First-principles data

HSE06 gives a sulfur dopant on a nitrogen site in Na5MoNO4 in Cmcm, no. 63 (sublattice concentration 1/4) (remark: doubtful: two programs disagree under PBEsol) a largest spin moment on one atom of 0.521 μB.
r2SCAN gives an iodine dopant on a sulfur site in rubidium thallium sulfide (RbTlS) in P3m1, no. 156 (sublattice concentration 1/9) a mean distance from the doped site to its 6 nearest neighbours of 3.604 Å and a change in volume per atom of 3.693 %.
r2SCAN+D3(BJ)-ATM+SOC predicts that neutral mercury on the zinc site (site 1 of 7) in mercury zinc sulfide (HgZn7S8) in Cm, no. 8 (32-atom supercell, referenced to the pure elements) (remark: doubtful: it includes the strain energy of another functional's geometry) has a defect formation energy of 1.53 eV.
PBEsol+DMFT gives L12 Ni3Fe in Pm-3m a largest lasting moment of a d shell in the paramagnet of 2.527 μB and a largest instantaneous moment of a d shell of 2.747 μB.